Calculated properties

When CoLaGe₃ [I4mm] is calculated with r2SCAN+rVV10, the shear modulus is 62 GPa and the Young's modulus is 156 GPa.
When NbTiLaO₆ [P3] is calculated with DFT-r2SCAN, the shear modulus is 55 GPa and the Young's modulus is 146 GPa.
We ran r2SCAN+rVV10 on LaBi2O4Cl [P4/mmm] and found that its shear modulus is 35 GPa and its Young's modulus is 91 GPa.
When Be₂MgP₂ [P3̄m1] is calculated with DFT-r2SCAN, the shear modulus is 64 GPa and the Young's modulus is 157 GPa.
We ran DFT-r2SCAN on AlLa₃O₆ [Cmc2₁] and found that its shear modulus is 49 GPa and its Young's modulus is 130 GPa.
We ran DFT-PBEsol on Dy2MgTiO6 [P21/c] and found that its shear modulus is 94 GPa and its Young's modulus is 240 GPa.
We ran DFT-r2SCAN on Fe₄Zr₄Si₇ [I4/mmm] and found that its shear modulus is 116 GPa and its Young's modulus is 281 GPa.
We ran DFT-r2SCAN on gamma′-Ni3Al [Pm-3m] and found that its shear modulus is 102 GPa and its Young's modulus is 261 GPa. When it is measured, the shear modulus is 77.3 GPa (L1_2) and the Young's modulus is 200 GPa.
We ran r2SCAN+U on ZnV2O4 [I41/a] and found that its shear modulus is 72 GPa and its Young's modulus is 191 GPa.
When InMgSc [P6₃/mmc] is calculated with DFT-r2SCAN, the shear modulus is 39 GPa and the Young's modulus is 96 GPa.
When Ti₄MgO₈ [F4̄3m] is calculated with DFT-r2SCAN, the shear modulus is 70 GPa and the Young's modulus is 181 GPa.
We ran DFT-r2SCAN on Nb₆PbTe₈ [P3̄] and found that its shear modulus is 45 GPa and its Young's modulus is 112 GPa.
When TiMnMgO₄ [P4₃22] is calculated with r2SCAN+U, the shear modulus is 65 GPa and the Young's modulus is 172 GPa.
We ran DFT-r2SCAN on TiMoNi6 [Pmm2] and found that its shear modulus is 88 GPa and its Young's modulus is 233 GPa.
We ran r2SCAN+U on CuTi₂O₁₀P₂ [P2₁/c] and found that its shear modulus is 46 GPa and its Young's modulus is 121 GPa.
When Sr₃ZnTa₂O₉ (strontium zinc tantalate) [P3̄m1] is calculated with DFT-r2SCAN, the shear modulus is 71 GPa and the Young's modulus is 187 GPa.